{"compound": "Eu₄As₂O (101)", "space_group": "I4/mmm", "system": "top layer EuO, then Eu", "method": "r²SCAN+rVV10", "work function [eV]": 2.09}
{"compound": "TmCuAs2", "space_group": "P4/nmm", "system": "(100) surface, ending in TmCuAs2 over TmCuAs2", "method": "r2SCAN", "work function [eV]": 4.11}
{"compound": "MgPt₅As (001)", "space_group": "P4/mmm", "system": "top layer a half-occupied layer of As, then 2 Pt", "method": "r2SCAN", "work function [eV]": 5.20}
{"compound": "CrSb2", "space_group": "Pnnm", "system": "(010) surface, ending in Sb over Cr", "method": "r2SCAN", "work function [eV]": 4.68}
{"compound": "Y₄Rh₃Zn (001)", "space_group": "Pmmm", "system": "top layer YRh, then YRh and YRh", "method": "r2SCAN", "work function [eV]": 3.53}
{"compound": "Ta5N6", "space_group": "P63/mcm", "system": "(0001) surface, ending in half a plane of Ta over 3 N", "method": "r2SCAN", "work function [eV]": 3.80}
{"compound": "TaNb₂Mn₃ (001)", "space_group": "P4/mmm", "system": "top layer Nb, then Mn and Nb", "method": "r2SCAN", "work function [eV]": 4.33}
{"compound": "Ti₅S₈ (201̄)", "space_group": "C2/m", "system": "top layer Ti, then 4 S", "method": "r2SCAN", "work function [eV]": 2.87}